First-principles data

We ran PBEsol on a neutral vacancy on the tin sublattice (V_Sn) in BaCdSnH₂ (space group P3m1) (supercell of 40 atoms) and found that its mean outward NN displacement Δr around the defect is 0.658 angstrom and its largest atomic shift in the host crystal is 0.658 angstrom.
When neutral antisite silicon on the tantalum sublattice (Si_Ta) in TaSiC₂ (space group P6₃mc) (supercell of 32 atoms) is calculated with PBE, the mean outward NN displacement Δr around the defect is -0.168 angstrom and the largest atomic shift in the host crystal is 0.215 angstrom.
When neutral antisite tin on the germanium sublattice (Sn_Ge) in Sn₂GeSi₅ (space group P4̄2m) (supercell of 32 atoms) is calculated with r2SCAN, the mean outward NN displacement Δr around the defect is 0.141 angstrom and the largest atomic shift in the host crystal is 0.142 angstrom.
We ran r2SCAN on a neutral vacancy on the cesium sublattice (V_Cs) (8-fold site) in Cs₃NbO₈ (space group I4̄2m) (supercell of 48 atoms) and found that its mean outward NN displacement Δr around the defect is 0.080 angstrom and its largest atomic shift in the host crystal is 0.152 angstrom.
We ran rev-vdW-DF2 on a neutral W-on-Mo antisite in WMoSeTe3 (space group P3m1) (24-atom cell) and found that its mean outward NN displacement Δr around the defect is 0.004 angstrom and its largest atomic shift in the host crystal is 0.004 angstrom.
We ran PBE on a neutral vacancy on the indium sublattice (V_In) in In₂MnFeO₆ (space group P6̄m2) (supercell of 30 atoms) (remark: not the ground state) and found that its mean outward NN displacement Δr around the defect is 0.305 angstrom and its largest atomic shift in the host crystal is 0.383 angstrom.
We ran PBEsol on a neutral vacancy on the tin sublattice (V_Sn) in SnSiGe₂ (space group R3m) (supercell of 28 atoms) and found that its mean outward NN displacement Δr around the defect is -0.540 angstrom and its largest atomic shift in the host crystal is 0.690 angstrom.
We ran PBEsol on a neutral vacancy on the oxygen sublattice (V_O) (next to 1 Co, 2 Fe and 3 Li) in Li₃FeCo₂O₆ (space group C2/m) (supercell of 36 atoms) and found that its mean outward NN displacement Δr around the defect is 0.018 angstrom and its largest atomic shift in the host crystal is 0.155 angstrom.
When a neutral vacancy on the carbon sublattice (V_C) (site 2 of 4) in Zr₂Ta₅C₇ (space group C2/m) (supercell of 28 atoms) is calculated with PBEsol, the mean outward NN displacement Δr around the defect is 0.067 angstrom and the largest atomic shift in the host crystal is 0.108 angstrom.
We ran PBEsol on a neutral vacancy on the silicon sublattice (V_Si) in TiSi₂O₆ (space group C222) (supercell of 36 atoms) and found that its mean outward NN displacement Δr around the defect is -0.295 angstrom and its largest atomic shift in the host crystal is 1.204 angstrom.
We ran PBEsol on a neutral vacancy on the oxygen sublattice (V_O) in delafossite PdCoO₂ (supercell of 28 atoms) and found that its mean outward NN displacement Δr around the defect is -0.099 angstrom and its largest atomic shift in the host crystal is 0.193 angstrom.
We ran PBE on a neutral vacancy on the germanium sublattice (V_Ge) in GeSiO₄ (space group Cmmm) (supercell of 24 atoms) and found that its mean outward NN displacement Δr around the defect is 0.080 angstrom and its largest atomic shift in the host crystal is 0.137 angstrom.
We ran PBE on neutral antisite cobalt on the boron sublattice (Co_B) in YCo₃B₂ (space group P6/mmm) (supercell of 36 atoms) and found that its mean outward NN displacement Δr around the defect is 0.209 angstrom and its largest atomic shift in the host crystal is 0.288 angstrom.
When a neutral vacancy on the aluminum sublattice (V_Al) in galaxite (manganese(II) aluminate) (supercell of 56 atoms) is calculated with r2SCAN, the mean outward NN displacement Δr around the defect is 0.282 angstrom and the largest atomic shift in the host crystal is 0.289 angstrom.
We ran PBE+D3(BJ) on a neutral vacancy on the sulfur sublattice (V_S) (site 3 of 3) in arsenious sulfide (space group C2/m) (supercell of 30 atoms) and found that its mean outward NN displacement Δr around the defect is -0.113 angstrom and its largest atomic shift in the host crystal is 0.343 angstrom.
When a neutral In-on-As antisite in InGaPAs (space group R3m) (28-atom cell) is calculated with PBE, the mean outward NN displacement Δr around the defect is 0.121 angstrom and the largest atomic shift in the host crystal is 0.128 angstrom.